1. a Si dangling bond (backed by two O and one Si) with added CH3 near the interface of SiO2 on Si0.75Ge0.25(110) strained to Si, 1.4 Å into the amorphous SiO2 from interface 1: HSE06 (remark: one site in one model; shallow levels aren't counted; a lower structure may be missing) stable charge across the gap of Si0.75Ge0.25 0.00 e